Computed values

At the r²SCAN with HSE06's shift level, amorphous Hf83Ba12Ta5 oxide (remark: a learned potential made the glass) shows a theoretical Tauc gap of 5.30 eV and an index of refraction at 633 nm of 2.027.

At the r²SCAN with HSE06's shift level, amorphous Sn8Se92 (remark: a learned potential made the glass; this method failed a lab check: Tauc gap, between like materials) shows a theoretical Tauc gap of 1.34 eV.

At the r²SCAN with HSE06's shift level, a-Al0.57Y0.33Ta0.1Ox (remark: a learned potential made the glass) shows a theoretical Tauc gap of 5.28 eV and an index of refraction at 633 nm of 1.837.

According to r²SCAN with HSE06's shift, a-Si-Mg-B-Al-O-N (cation ratio Si:Mg:B:Al = 62:17:11:10, N/(N+O) = 0.2) (remark: a learned potential made the glass) has a theoretical Tauc gap of 5.68 eV and an index of refraction at 633 nm of 1.618.

According to r²SCAN with HSE06's shift, a-Ge–Sb–Te (10 at.% Ge, 46 at.% Sb and 44 at.% Te) (remark: a learned potential made the glass; this method failed a lab check: Tauc gap, between like materials) has a theoretical Tauc gap of 0.445 eV.

According to r²SCAN with HSE06's shift, amorphous Al59Ti25La11Sr5 oxide (remark: a learned potential made the glass) has a theoretical Tauc gap of 4.56 eV and an index of refraction at 633 nm of 1.869.

At the r²SCAN with HSE06's shift level, a-Si-Ca-O-N (cation ratio Si:Ca = 73:27, N/(N+O) = 0.17) (remark: a learned potential made the glass) shows a theoretical Tauc gap of 5.78 eV and an index of refraction at 633 nm of 1.643.

At the r²SCAN with HSE06's shift level, a-Ge–Sb–Te–Se (13 at.% Ge, 42 at.% Sb, 11 at.% Te and 34 at.% Se) (remark: a learned potential made the glass; this method failed a lab check: Tauc gap, between like materials) shows a theoretical Tauc gap of 0.592 eV.

At the r²SCAN with HSE06's shift level, amorphous Si63B37 oxide (remark: a learned potential made the glass) shows a theoretical Tauc gap of 8.31 eV and an index of refraction at 633 nm of 1.460.

At the r²SCAN with HSE06's shift level, a-As–Se (48 at.% As and 52 at.% Se) (remark: a learned potential made the glass; this method failed a lab check: Tauc gap, between like materials) shows a theoretical Tauc gap of 1.40 eV.

According to r²SCAN with HSE06's shift, a-Zr-Hf-O (cation ratio Zr:Hf = 62:38) (remark: a learned potential made the glass) has a theoretical Tauc gap of 5.17 eV and an index of refraction at 633 nm of 2.156.

According to r²SCAN with HSE06's shift, a-Ge–Te–Se–S (10 at.% Ge, 58 at.% Te, 22 at.% Se and 10 at.% S) (remark: a learned potential made the glass; this method failed a lab check: Tauc gap, between like materials) has a theoretical Tauc gap of 0.779 eV.

At the r²SCAN with HSE06's shift level, a-Si-Mg-O-N (cation ratio Si:Mg = 56:44, N/(N+O) = 0.48) (remark: a learned potential made the glass) shows a theoretical Tauc gap of 4.79 eV and an index of refraction at 633 nm of 1.805.

According to r²SCAN with HSE06's shift, amorphous hafnium zirconium silicon oxide (Zr/(Hf+Zr+Si) = 0.36, Si/(Hf+Zr+Si) = 0.09) (remark: a learned potential made the glass) has a theoretical Tauc gap of 5.38 eV and an index of refraction at 633 nm of 2.092.

According to r²SCAN with HSE06's shift, a-Al0.57Sr0.23Si0.12Na0.08Ox (remark: a learned potential made the glass) has a theoretical Tauc gap of 5.28 eV and an index of refraction at 633 nm of 1.629.

At the r²SCAN with HSE06's shift level, amorphous zirconium hafnium silicon oxide (Hf/(Zr+Hf+Si) = 0.39, Si/(Zr+Hf+Si) = 0.09) (remark: a learned potential made the glass) shows a theoretical Tauc gap of 5.23 eV and an index of refraction at 633 nm of 2.110.

According to r²SCAN with HSE06's shift, a-Si0.67B0.17Al0.16Ox (remark: a learned potential made the glass) has a theoretical Tauc gap of 7.31 eV and an index of refraction at 633 nm of 1.476.

At the r²SCAN with HSE06's shift level, a-Ge–Si–Te (33 at.% Ge, 37 at.% Si and 30 at.% Te) (remark: a learned potential made the glass; this method failed a lab check: Tauc gap, between like materials) shows a theoretical Tauc gap of 0.688 eV.

According to r²SCAN with HSE06's shift, a-Si0.54Ba0.34Al0.12Ox (remark: a learned potential made the glass) has a theoretical Tauc gap of 6.04 eV and an index of refraction at 633 nm of 1.635.

According to r²SCAN with HSE06's shift, a-Hf-Zr-Si-O-N (cation ratio Hf:Zr:Si = 61:20:19, N/(N+O) = 0.26) (remark: a learned potential made the glass) has a theoretical Tauc gap of 3.89 eV and an index of refraction at 633 nm of 2.213.

At the r²SCAN with HSE06's shift level, amorphous Si87Zr13 oxide (remark: a learned potential made the glass) shows a theoretical Tauc gap of 6.05 eV and an index of refraction at 633 nm of 1.527.

According to r²SCAN with HSE06's shift, a-Zr0.53Al0.36Ta0.11Ox (remark: a learned potential made the glass) has a theoretical Tauc gap of 5.11 eV and an index of refraction at 633 nm of 2.035.

At the r²SCAN with HSE06's shift level, a-Ta0.72Hf0.18Al0.1Ox (remark: a learned potential made the glass) shows a theoretical Tauc gap of 4.84 eV and an index of refraction at 633 nm of 2.023.

According to r²SCAN with HSE06's shift, amorphous Ta53Nb39Zr8 oxide (remark: a learned potential made the glass) has a theoretical Tauc gap of 4.30 eV and an index of refraction at 633 nm of 2.127.

At the r²SCAN with HSE06's shift level, a-Y0.5Nb0.22La0.16Al0.12Ox (remark: a learned potential made the glass) shows a theoretical Tauc gap of 4.73 eV and an index of refraction at 633 nm of 2.028.

At the r²SCAN with HSE06's shift level, amorphous Si62Al27Ca11 oxynitride with 37% N (remark: a learned potential made the glass) shows a theoretical Tauc gap of 5.32 eV and an index of refraction at 633 nm of 1.761.

According to r²SCAN with HSE06's shift, a-B0.54Si0.46Ox (remark: a learned potential made the glass) has a theoretical Tauc gap of 8.20 eV and an index of refraction at 633 nm of 1.443.

According to r²SCAN with HSE06's shift, a-Si0.5Ge0.25Zn0.25Ox (remark: a learned potential made the glass) has a theoretical Tauc gap of 4.57 eV and an index of refraction at 633 nm of 1.608.

At the r²SCAN with HSE06's shift level, a-Si0.75Y0.13Sr0.12Ox (remark: a learned potential made the glass) shows a theoretical Tauc gap of 6.67 eV and an index of refraction at 633 nm of 1.575.

According to r²SCAN with HSE06's shift, amorphous Hf60Ba40 oxynitride with 50% N (remark: a learned potential made the glass) has a theoretical Tauc gap of 3.23 eV and an index of refraction at 633 nm of 2.247.

According to r²SCAN with HSE06's shift, amorphous Si77B12Al11 oxynitride with 42% N (remark: a learned potential made the glass) has a theoretical Tauc gap of 5.24 eV and an index of refraction at 633 nm of 1.749.

At the r²SCAN with HSE06's shift level, a-Ge–As–S (42 at.% Ge, 22 at.% As and 36 at.% S) (remark: a learned potential made the glass; this method failed a lab check: Tauc gap, between like materials) shows a theoretical Tauc gap of 0.889 eV.